{"compound": "a-SiO₂ (4.1 OH/nm²)", "system": "bis(2,4-dimethylpentadienyl)ruthenium adsorbed on a full inhibitor layer of (dimethylamino)trimethylsilane (bound by SiMe3(NMe2) + H* → SiC3H9* + C2H7N; 2.8 per nm²), 1.45 nm² cell", "method": "rev-vdW-DF2//r2SCAN+rVV10", "remark": "not checked against measurements; one patch of a glass that a learned potential made; the slab has a lower form", "molecular adsorption energy (negative if bound) [eV]": -0.52}